MACE-MPA-0 (machine-learned potential) predicts that a (11-20)-oriented surface of K2PtC2 (P-3m1) (thickness t = 7.6 Å) has a surface energy of 0.35 J/m².
GGA-PBEsol predicts that a (100)-oriented surface of scrutinyite-type SnO2 (thickness t = 9.6 Å) has a surface energy of 1.78 J/m².
DFT-LDA predicts that a (010)-oriented surface of HfWO4 (Cmmm) (thickness t = 14.0 Å) (remark: doubtful: it includes the strain energy of another functional's geometry) has a surface energy of 1.09 J/m².
MACE-MPA-0 (machine-learned potential) predicts that the (11-20) surface of Cd2AsCl (P3m1) (6.7 Å film) has a surface energy of 0.11 J/m².